hexagonal boron nitride, +2% [1-100] uniaxial strain | GFN1-xTB (tight binding) (remark: doubtful) | harmonic mean of the directional hole effective masses: 1.270 m₀